Calculated properties

Crystal; Space group; Case; Method; Result
LaTaCoAu; Amm2; lattice fixed to that of LaHfCoAu; LAK; "electronic DOS in a window of about ±0.2 eV centered on the Fermi energy 0.843 states/eV per atom; mean magnitude of the group velocity on the Fermi surface 3.154 10⁵ m/s"
Nb2Se3Te; -; atomically thin sheet, biaxially strained in plane by +3%; r²SCAN; electronic DOS in a window of about ±0.2 eV centered on the Fermi energy 0.786 states/eV per atom